DFT results

| crystal | symmetry | functional | result |
|---|---|---|---|
| BaSn₂Te₃ (barium tin telluride) | Pmc2₁ | r2SCAN+rVV10 | 5p-projected electron count per Ba site in the occupied bands 6.0; occupied Ba 5p band center relative to the valence band maximum -13.53 eV; 5s-projected electron count per Sn site in the occupied bands 1.9; occupied Sn 5s band center relative to the valence band maximum -6.11 eV; 5p-projected electron count per Sn site in the occupied bands 2.0; 5s-projected electron count per Te site in the occupied bands 1.8 |
| VSbF₁₀ | P1̄ | r2SCAN+rVV10 | 2p-projected electron count per F site in the occupied bands 5.5; occupied F 2p band center relative to the valence band maximum -1.89 eV |
| Pd₆AlSe₂ (palladium aluminum selenide) | I4mm | r²SCAN | 4d-projected electron count per Pd site in the occupied bands 9.2; palladium 4d band centre (filled states only, Fermi level at zero) -2.96 eV; 3p-projected electron count per Al site in the occupied bands 2.0; aluminum 3p band centre (filled states only, Fermi level at zero) -4.02 eV; 4p-projected electron count per Se site in the occupied bands 4.3; selenium 4p band centre (filled states only, Fermi level at zero) -4.34 eV |
| Ba7Pt5 | C2/m | r²SCAN | 5p-projected electron count per Ba site in the occupied bands 6.0; barium 5p band centre (filled states only, Fermi level at zero) -13.89 eV; 5d-projected electron count per Pt site in the occupied bands 9.5; platinum 5d band centre (filled states only, Fermi level at zero) -2.66 eV |
| Ca2MgPd5Ga2 | P4/mbm | r²SCAN | 4d-projected electron count per Pd site in the occupied bands 9.5; palladium 4d band centre (filled states only, Fermi level at zero) -3.25 eV; 4s-projected electron count per Ga site in the occupied bands 1.3; gallium 4s band centre (filled states only, Fermi level at zero) -6.97 eV; 4p-projected electron count per Ga site in the occupied bands 2.4; gallium 4p band centre (filled states only, Fermi level at zero) -3.27 eV |
| Sc₂TiNbN₄ (scandium titanium niobium nitride) | P2/m | r²SCAN | 3d-projected electron count per Sc site in the occupied bands 1.5; scandium 3d band centre (filled states only, Fermi level at zero) -4.26 eV; 3d-projected electron count per Ti site in the occupied bands 2.4; titanium 3d band centre (filled states only, Fermi level at zero) -3.79 eV; 4d-projected electron count per Nb site in the occupied bands 3.3; niobium 4d band centre (filled states only, Fermi level at zero) -4.35 eV |
| La-Y-Ga compound La₂Y₃Ga₄ | P2₁/c | r²SCAN | 4s-projected electron count per Ga site in the occupied bands 1.2; gallium 4s band centre (filled states only, Fermi level at zero) -5.80 eV; 4p-projected electron count per Ga site in the occupied bands 2.4; gallium 4p band centre (filled states only, Fermi level at zero) -1.21 eV |
| Sc-Ru-Rh-Ga compound ScRuRhGa | Pmmm | r²SCAN | 3d-projected electron count per Sc site in the occupied bands 1.8; scandium 3d band centre (filled states only, Fermi level at zero) -2.51 eV; 4d-projected electron count per Ru site in the occupied bands 7.5; ruthenium 4d band centre (filled states only, Fermi level at zero) -1.86 eV; 4d-projected electron count per Rh site in the occupied bands 8.4; rhodium 4d band centre (filled states only, Fermi level at zero) -2.52 eV |
| PaRuP | P-6m2 | r²SCAN | 3p-projected electron count per P site in the occupied bands 3.3; phosphorus 3p band centre (filled states only, Fermi level at zero) -3.92 eV |
| La-Mg-Au-Ga compound LaMgAuGa₂ | Imm2 | r²SCAN | 4s-projected electron count per Ga site in the occupied bands 1.2; gallium 4s band centre (filled states only, Fermi level at zero) -6.46 eV; 4p-projected electron count per Ga site in the occupied bands 2.5; gallium 4p band centre (filled states only, Fermi level at zero) -2.62 eV |
| RhZn4Ga | C2/c | r²SCAN | 4d-projected electron count per Rh site in the occupied bands 8.7; rhodium 4d band centre (filled states only, Fermi level at zero) -2.69 eV; 3d-projected electron count per Zn site in the occupied bands 10; zinc 3d band centre (filled states only, Fermi level at zero) -7.82 eV; 4s-projected electron count per Ga site in the occupied bands 1.5; gallium 4s band centre (filled states only, Fermi level at zero) -7.18 eV |
| InCuSr₂O₃S | P4/nmm | r²SCAN | 3d-projected electron count per Cu site in the occupied bands 9.8; occupied Cu 3d band center relative to the valence band maximum -1.88 eV; 5s-projected electron count per In site in the occupied bands 0.5; occupied In 5s band center relative to the valence band maximum -6.54 eV; 5p-projected electron count per In site in the occupied bands 0.8; occupied In 5p band center relative to the valence band maximum -4.40 eV |
| Ca-Ag-Ga-Al compound Ca₂Ag₄GaAl₃ | P4̄m2 | r²SCAN | 4d-projected electron count per Ag site in the occupied bands 9.7; silver 4d band centre (filled states only, Fermi level at zero) -5.56 eV; 4s-projected electron count per Ga site in the occupied bands 1.3; gallium 4s band centre (filled states only, Fermi level at zero) -6.29 eV; 4p-projected electron count per Ga site in the occupied bands 2.6; gallium 4p band centre (filled states only, Fermi level at zero) -2.78 eV |
| MnCoP₄O₁₂ | C2/c | r2SCAN+U | 3d-projected electron count per Co site in the occupied bands 7.2; occupied Co 3d band center relative to the valence band maximum -2.53 eV; 3d-projected electron count per Mn site in the occupied bands 5.1; occupied Mn 3d band center relative to the valence band maximum -1.58 eV; 3p-projected electron count per P site in the occupied bands 1.1; occupied P 3p band center relative to the valence band maximum -6.87 eV |
| SrCaCdAs₂ (strontium calcium cadmium arsenide) | Cmc2₁ | r2SCAN+rVV10 | 4d-projected electron count per Cd site in the occupied bands 10; occupied Cd 4d band center relative to the valence band maximum -8.76 eV; 4s-projected electron count per As site in the occupied bands 1.8; occupied As 4s band center relative to the valence band maximum -10.19 eV; 4p-projected electron count per As site in the occupied bands 4.8; occupied As 4p band center relative to the valence band maximum -1.85 eV |
| BaCa₂ZnS₄ (barium calcium zinc sulfide) | Cmcm | r²SCAN | 5p-projected electron count per Ba site in the occupied bands 6.0; occupied Ba 5p band center relative to the valence band maximum -12.15 eV; 3d-projected electron count per Zn site in the occupied bands 10; occupied Zn 3d band center relative to the valence band maximum -6.26 eV; 3p-projected electron count per S site in the occupied bands 5.4; occupied S 3p band center relative to the valence band maximum -1.54 eV |
| BaCoPO₄F | P2₁2₁2₁ | r2SCAN+U | 2p-projected electron count per O site in the occupied bands 5.1; occupied O 2p band center relative to the valence band maximum -3.31 eV; 2p-projected electron count per F site in the occupied bands 5.8; occupied F 2p band center relative to the valence band maximum -3.60 eV |
| VMoRh6 | P-6m2 | r²SCAN | 3d-projected electron count per V site in the occupied bands 3.7; vanadium 3d band centre (filled states only, Fermi level at zero) -2.29 eV; 4d-projected electron count per Mo site in the occupied bands 5.1; molybdenum 4d band centre (filled states only, Fermi level at zero) -3.35 eV; 4d-projected electron count per Rh site in the occupied bands 8.2; rhodium 4d band centre (filled states only, Fermi level at zero) -3.33 eV |
| La6Mg23C | Fm-3m | r²SCAN | 5d-projected electron count per La site in the occupied bands 2.7; lanthanum 5d band centre (filled states only, Fermi level at zero) -1.24 eV; 4f-projected electron count per La site in the occupied bands 0.1; lanthanum 4f band centre (filled states only, Fermi level at zero) -1.08 eV; 2p-projected electron count per C site in the occupied bands 3.1; carbon 2p band centre (filled states only, Fermi level at zero) -1.72 eV |
| Mn₃FeRh₂As₃ (manganese iron rhodium arsenide) | Amm2 | r²SCAN | 4s-projected electron count per As site in the occupied bands 1.6; arsenic 4s band centre (filled states only, Fermi level at zero) -12.58 eV; 4p-projected electron count per As site in the occupied bands 3.9; arsenic 4p band centre (filled states only, Fermi level at zero) -4.87 eV |
| Ni₄Ca₂As₃P | P4̄m2 | r²SCAN | 3p-projected electron count per P site in the occupied bands 3.9; phosphorus 3p band centre (filled states only, Fermi level at zero) -4.31 eV |
| CaYNb₂O₇ (calcium yttrium niobium oxide) | Imma | r²SCAN | 4d-projected electron count per Y site in the occupied bands 1.1; occupied Y 4d band center relative to the valence band maximum -5.32 eV; 4d-projected electron count per Nb site in the occupied bands 2.6; occupied Nb 4d band center relative to the valence band maximum -6.33 eV; 2p-projected electron count per O site in the occupied bands 5.0; occupied O 2p band center relative to the valence band maximum -5.27 eV |
| Cu-Ag-Zn compound Cu₅AgZn₂ | Amm2 | r²SCAN | 3d-projected electron count per Cu site in the occupied bands 9.8; copper 3d band centre (filled states only, Fermi level at zero) -3.05 eV; 4d-projected electron count per Ag site in the occupied bands 9.8; silver 4d band centre (filled states only, Fermi level at zero) -5.66 eV; 3d-projected electron count per Zn site in the occupied bands 10; zinc 3d band centre (filled states only, Fermi level at zero) -7.67 eV |
| Cs₂TeCl₄F₂ | I4/mmm | r2SCAN+rVV10 | 5p-projected electron count per Cs site in the occupied bands 6.0; occupied Cs 5p band center relative to the valence band maximum -7.00 eV; 5s-projected electron count per Te site in the occupied bands 1.9; occupied Te 5s band center relative to the valence band maximum -9.63 eV; 5p-projected electron count per Te site in the occupied bands 1.8; occupied Te 5p band center relative to the valence band maximum -5.36 eV |